Calculated properties

| Crystal | Space group | Case | Method | Remark | Result |
|---|---|---|---|---|---|
| wurtzite GaN | P63mc | Zn on Ga's site next to Zn on Ga's site, in its lowest form at each charge | r²SCAN | not checked against measurements | P_min (q = 0), lowest principal value of the elastic dipole tensor Pij (P > 0 for expansion) 0.1 eV; middle principal value of the elastic dipole tensor Pij at q = 0 (positive = expands the crystal) 0.8 eV; largest principal value of the elastic dipole tensor in charge state 0 (positive for lattice expansion) 7.2 eV |
| amorphous SiO2 with 4.1 OH per nm² | - | reaction (O)2Al(OiPr)* + H2O → (O)2Al(OH)* + iPrOH (co-reactant's ligand exchange; following O-H* + AlMe2(OiPr) → O-AlMe(OiPr)* + CH4 and then O-H* + O-AlMe(OiPr)* → (O)2Al(OiPr)* + CH4; the grafted Al is bonded to two O, one OH and one Si of the surface), 1.45 nm² cell | transition-state theory on r²SCAN+rVV10 | this method missed its lab check on barriers; one patch of a glass that a learned potential made; the products lie above the transition state | decadic logarithm of the unimolecular rate constant (s⁻¹) for reaction of the adsorbed complex at 100 °C 8.3; decadic logarithm of the unimolecular rate constant (s⁻¹) for reaction of the adsorbed complex at 200 °C 9.1; decadic logarithm of the unimolecular rate constant (s⁻¹) for reaction of the adsorbed complex at 300 °C 9.7; decadic logarithm of the unimolecular rate constant (s⁻¹) for reaction of the adsorbed complex at 400 °C 10.0 |
| HfZrO4 | Pc | substitutional Sr impurity at the Hf site, total spin moment of 1 μB in the +1 charge state and 0 μB in the 0 charge state | HSE06 | the same atoms are lower as another defect; such barriers missed their lab check, and real ones can be far lower | classical electron trapping barrier from configuration-coordinate potential energy curves, defect charge +1 before capture 1.65 eV |
| scission of surface-bound Hf(NH)I4 into surface-bound HfI4 and NH on the Hf/N termination of HfN(100) | - | - | RPBE//rev-vdW-DF2 | this method puts whole depositions too far uphill | reaction energy with each species adsorbed separately 0.88 eV |
| surface-hydroxylated m-HfO2(-111) (2.3 OH_t and 2.3 OH_br per nm²) | - | surface Hf atom (bonded to 6 O, and to O of the adsorbate; 1.6 Å below the adsorbate-free surface's top heavy atom; one of 2 alike) beside the adsorbed product of the step O-Ti(OiPr)3* + H2O → O-Ti(OH)(OiPr)2* + iPrOH (earlier: Ti(OiPr)4 binds at O-H and loses OiPr as iPrOH), areal coverage of 0.76 per square nanometer | PBEsol ΔSCF on r²SCAN+rVV10 geometries | its lab check passed, but had no case like this; its calibration, in a metal, may not carry over; the product may have lower forms; less sure for a transition metal in a compound | EB(Hf 4f7/2) (adsorbate-free surface E_vac = 0, calibrated to one experimental line) 21.09 eV |
| COOH on Cl-precovered Ru(0001) (5.9 Cl/nm²) | - | surface cell area 1.02 nm² | rev-vdW-DF2 | - | shortest interfacial O–Ru bond, adsorbate O to surface Ru 2.15 angstrom; shortest interfacial C–Ru bond, adsorbate C to surface Ru 2.05 angstrom; longest O-C bond length in the adsorbate 1.33 angstrom; O–H bond distance in the adsorbate 0.98 angstrom |
| the reaction CHCHCHC* → CHCHC* + CH* on Mo/Si-terminated tetragonal MoSi2(110) | - | - | rev-vdW-DF2 | this method missed its lab check | intrinsic activation energy of the surface step, from the adsorbed reactant 1.37 eV |
| gaseous ZrCp(NH2)3 | - | name: triamido(cyclopentadienyl)zirconium | binary-encounter-Bethe (BEB) theory on G0W0 levels//ωB97X-D3(BJ) | not checked against measurements | maximum total ionisation cross section by electron impact 26.4 Å²; electron energy at the ionization cross section maximum 72 eV |
| c-BN | - | pair made of a substitutional Mg impurity at the B site and a substitutional Mg impurity at the B site, charge 0, spin 1, about C2v symmetry, nucleus: N with 2 B at 1.46 to 1.47 Å and 2 Mg at 1.86 Å, with the most spin | DD-PBE0 on HSE06 geometries | probably depends on the cell's size | ¹⁴N isotropic hyperfine coupling constant 8.39 MHz; ¹⁴N anisotropic hyperfine constant b (A∥ = a + 2b) 13.9 MHz; Voronoi spin population of the atom 0.528 electrons |
| TiN/o-Hf0.5Zr0.5O2/TiN stack in short circuit ((001)-oriented Pca2_1 film, Ti-terminated (111) electrodes) | - | 8 cation planes thick, ordered alloy, rock-salt TiN strained to fit the film, single domain, polarization counted from cubic fluorite, with Si in place of all the outermost cations at its top interface, polarized toward the top interface, at the interface that the polarization points toward | r²SCAN+rVV10 | not checked against measurements; an interface reacted; the film reconstructed here | interfacial O–Ti contact density (O in the film, Ti in the electrode) 21.5 per nm²; shortest O(film)–Ti(electrode) distance 1.98 angstrom; mean contact distance d(O_film–Ti_electrode) 2.12 angstrom; interfacial Si–Ti contact density (Si in the film, Ti in the electrode) 18.9 per nm²; shortest Si(film)–Ti(electrode) distance 2.47 angstrom; mean contact distance d(Si_film–Ti_electrode) 2.80 angstrom |
| GaAs:Hg (F-43m, N_Hg = 6.9×10²⁰ cm⁻³, 3.12% of Ga sites) | - | periodic charge-neutral doping, pristine r2SCAN lattice constants, SOC not included | TASK on r²SCAN geometries | the same calculation in HSE06 missed its lab check | calculated energy gap change due to doping, between the band edges of host character -0.133 eV |
| amorphous InGaO_x (In/Ga = 2/1) | - | O atom (bonded to 3 In and 1 Ga; 3.99 Å from the defect) at an O vacancy (charge +2; the missing O was bonded to 2 In and 2 Ga; nearest metals Ga at 2.3 Å, Ga at 2.3 Å, In at 2.4 Å, In at 2.4 Å and In at 3.6 Å) | HSE06 on r²SCAN geometries | such values missed their lab check; a learned potential made the glass | C_Q(¹⁷O) -2.68 MHz |
| HfO2/SiO2 on strained Si0.5Ge0.5(001) lattice-matched in plane to Si | - | Si atom (bonded to 1 O at 1.70 Å, 1 Si at 2.42 Å and 1 Ge at 2.47 Å; 0.0 Å from the defect's centre; at the Si0.5Ge0.5/SiO2 interface at the channel's lower face) at a Si dangling bond (backed by one Ge, one O and one Si) (charge -1; at the Si0.5Ge0.5/SiO2 interface at the channel's lower face) in a stack | r²SCAN ΔSCF on HSE06 geometries | atoms' shifts narrowly missed their lab check; one small model of the interface; the alloy is an ordered stand-in; the frozen core made Si's shifts 12% too large in test molecules | Si 2p core-level shift relative to the same atom in the defect-free structure -1.48 eV |
| WN | Pm-3m | Nb dissolved, chemical potentials bounded by the elemental phases or spontaneous vacancy formation, competing compounds not considered | r²SCAN | not checked against measurements; this route is in doubt | activation energy for interstitial diffusion at equilibrium under W-rich conditions, referenced to the most stable site 7.04 eV; activation energy for interstitial diffusion at equilibrium under N-rich conditions, referenced to the most stable site 8.00 eV |
| amorphous InGaO_x (In/Ga = 1/5) | - | O atom (bonded to 1 In and 2 Ga; 2.88 Å from the defect) at interstitial H (charge +1; as a hydroxyl; nearest metals Ga at 2.3 Å, Ga at 2.5 Å, In at 2.5 Å, Ga at 2.6 Å and Ga at 3.0 Å) | r²SCAN | not checked against measurements; a learned potential made the glass; without the cell's charged background, about 0.2 eV higher per unit of positive charge; with the core hole its sign may differ | ΔEB(O 1s, initial state) with respect to the pristine-film O average -0.10 eV; initial-state oxygen 1s core-electron binding energy minus that of the same atom without the defect -0.01 eV |
| breakdown of surface-bound CH3NH2 to adsorbed CH3 and NH2 fragments on (010)-oriented ScSi (Sc/Si surface termination, unit cell edges c < a < b) | - | - | RPBE//rev-vdW-DF2 | - | intrinsic activation energy of the surface step, from the adsorbed reactant 1.50 eV; transition-state energy referenced to the vapor-phase reactant 0.84 eV |
| P segregated to the coincidence interface between Ru(0001) and TiN(001) | - | interfacial solute density of one atom per 1.01 nm², 16:11 surface cells in coincidence at 4.3°, TiN side strained by 3.1% and -0.2% | r²SCAN | not checked against measurements; an idealized interface, with no sites tried inside the TiN | ΔE_seg^s, bulk Ru substitutional site → Ru fracture surface (negative if segregation is favored) -2.70 eV |
| amorphous InZnO_x (In/Zn = 1/1) | - | In atom (bonded to 5 O; to 6 O without the defect; 1.86 Å from the defect) at an O vacancy with one H 3.4 Å away (charge -1; as H on metal; the missing O was bonded to 3 In and 1 Zn; the metals nearest to the vacant site are Zn at 1.6 Å, In at 1.9 Å, In at 1.9 Å, In at 2.8 Å and In at 3.4 Å) | r²SCAN | such values missed their lab check, which had only other elements; a learned potential made the glass; it may ionize in a larger cell; metals trap two of the electrons, and in HSE06 such forms are almost never as stable as charge +1 | ¹¹⁵In C_Q -162 MHz; asymmetry ηQ of the quadrupole coupling tensor 0.46 |
| gaseous S(NEtMe)2⁺ | - | doublet, cation of: bis(ethylmethylamido)sulfur | ωB97X-D3(BJ) | - | shortest S–N bond length (central atom to ligand) 1.599 angstrom; maximum centre-to-ligand S–N distance 1.656 angstrom; angle subtended at S by two N atoms 109 deg |
| Hf | P6_3/mmc | vacancy-mediated migration of Re, Hf-site substitutional–vacancy pair, vacancy also on the Hf site | RPBE on r²SCAN geometries | the same calculation in r2SCAN missed its lab check on differences between solutes | diffusion activation energy at the equilibrium vacancy concentration 3.00 eV; Q at fixed vacancy concentration 0.76 eV |
| HCl-mediated Si–N bond cleavage in the Si(NH2)3-N(SiH3)2 cluster model of SiN_x in water | - | with 3 extra waters treated explicitly, 1 mol L⁻¹ preassembled etchant, direct pathway involving no adduct | ωB97M-V/SMD//B3LYP-D4 | this method missed its lab check; the change with temperature is unreliable; another of the molecules may react from a side branch more easily; ωB97M-V's Si-N barriers are far below those from measured etch rates | Gibbs energy of activation at 80 °C taken as the largest increase from the reactants or any preceding minimum 82.5 kJ mol⁻¹; log₁₀(k_TST/s⁻¹) per bond (80 °C, [preassociated etchant] = 1 M) 0.7 |
| bare amorphous Al2O3 | - | Cl atom (in Cl3Zr; bonded to Zr; one of 2 alike) of reacted ZrCl4 (split into Cl3Zr (on Al and O) and Cl (on Al)), coverage 0.90 per nm² | r²SCAN+rVV10 | one small patch, and a learned potential made the glass; other products may be lower | Cl–Zr bond length 2.36 angstrom; height above the topmost non-hydrogen atom of the adsorbate-free surface 1.7 angstrom |
| SiMe3(NHSiMe3) adsorbed on bare β-Si3N4(0001) | - | non-dissociative adsorption, θ = 0.67 nm⁻² | ωB97M-V//r²SCAN+rVV10 | not checked against measurements; the surface is metastable, as it has a lower form; at best metastable, as a reacted form is lower in r2SCAN+rVV10 | adsorption energy E_ads (negative = exothermic) -2.32 eV |
| SiH2Cl2 adsorbed on Ge(111), with one H on each top Ge atom | - | coverage 0.80 per nm², intact | r²SCAN+rVV10 | - | shortest adsorbate-surface Cl(ads)···H(surf) contact (non-bonded) 3.10 angstrom; largest change in d(Si–Cl) from the free to the adsorbed molecule 0.002 angstrom; largest change in d(Si–H) from the free to the adsorbed molecule -0.001 angstrom |
| HF attack on a Si(OH)2F-OSiH3 cluster representing SiO2 with Si–O bond rupture in aqueous medium | - | 4 additional explicit H₂O, etchant at 1 mol L⁻¹, alternative pathway (associative) rather than the lowest found | LC-ωPBE-D3(BJ)/SMD//B3LYP-D4 | this method missed its lab check | Gibbs energy of activation at 25 °C taken as the largest increase from the reactants or any preceding minimum 51.9 kJ mol⁻¹ |
| 4H-SiC | - | pair made of a substitutional Ga impurity at the Si site and a substitutional Cl impurity at the C site, 4H polytype, charge -1, spin 1/2, on the hexagonal site of C and the hexagonal site of Si, about C1 symmetry, nucleus: Ga with 3 C at 1.93 to 1.94 Å and 1 Cl at 2.32 Å, part of the defect, 3.83 Å from the atom with the most spin | HSE06 | the isotropic part lacks core polarization | gallium-69 hyperfine parameter along the principal axis of weakest coupling -0.32 MHz; ⁶⁹Ga principal hyperfine coupling constant (second largest in magnitude) -0.48 MHz; largest-magnitude principal value of the ⁶⁹Ga hyperfine tensor -0.56 MHz |
| clean AlN(10-10) with adsorbed Si2Cl6 | - | coverage 1.08 per nm², reacted: split into Si2Cl4 (on Al and N) and 2 × Cl (on Al), 2 Si-Cl bonds opened | rev-vdW-DF2//r²SCAN+rVV10 | not checked against measurements; other products may be lower | reactive adsorption energy from the gas (negative if exothermic) -5.93 eV |
| polar orthorhombic (Pca21) HfO2 with Se on 3.12% of the anion sites | - | stress-free, Hf32O62Se2 cell | HSE06 on r²SCAN+rVV10 geometries | not checked against measurements | calculated energy gap (counting any defect levels) 3.57 eV |
| N2O* → N2* + O* step on rhodium(111) carrying 2.5 preadsorbed N,N'-dimethylacetamidinate (Me-amd) ligands per nm² | - | 1.57 nm² cell, Me-amd: N,N'-dimethylacetamidinate | RPBE//rev-vdW-DF2 | the reactant is unbound in this method, so this means little | intrinsic activation energy of the surface step, from the adsorbed reactant 0.08 eV |
| Ir(SO4)(H2O)5⁺ (aq) | - | octahedral, singlet, ligand bound by 1 sulfuryl O; ligand, in any protonation state: sulfate | ωB97M-V/SMD//B3LYP-D4 with no outer waters | - | Ir–O (ligand sulfuryl) Wiberg bond order 0.46; minimum iridium–water Wiberg bond index 0.34; greatest Ir–Ow Wiberg index among the water ligands 0.41 |
| Ni3Si | Pm-3m | vacancy-mediated migration of Y, Ni-site substitutional–vacancy pair, vacancy also on the Ni site | optB86b-vdW on r²SCAN geometries | the same calculation in r2SCAN missed its lab check | Q at fixed vacancy concentration 0.53 eV |
| amorphous In-Ga-Zn-O (In:Ga:Zn = 1:4:1) | - | Ga atom (bonded to 4 O; 3.48 Å from the defect) (the lower in coupling of 2 such) at an O vacancy (charge +2; the missing O was bonded to 3 Ga; nearest metals Ga at 2.4 Å, Ga at 2.7 Å, Ga at 2.9 Å, Ga at 3.3 Å and Ga at 3.5 Å) | LAK on r²SCAN geometries | such values missed their lab check; a learned potential made the glass | ⁷¹Ga quadrupole coupling constant (C_Q) 19.4 MHz |